Calculated properties

| formula | space group | measured | theory | calculated lowest direct bandgap [eV] |
|---|---|---|---|---|
| YGaN2 | R-3m | - | B3LYP | 3.539 |
| molybdomenite (PbSeO₃) | - | band gap 3.17 eV | r²SCAN+rVV10 | 3.286 |